gas-phase ligand exchange Ni(Me-amd)2 + AlH3 → NiH(Me-amd) + AlH2(Me-amd), Me-amd: N,N'-dimethylacetamidinate / ωB97X-D3(BJ) / Ni-N distance (reacting bond in the first reactant): 1.92 Å / Ni-N Mayer bond order (reacting bond in the first reactant): 1.21 / Hirshfeld charge on the Ni in the first reactant: 0.18 e / Al-H distance (reacting bond in the second reactant): 1.59 Å / Al-H Mayer bond order (reacting bond in the second reactant): 0.95 / Hirshfeld charge on the Al in the second reactant: 0.49 e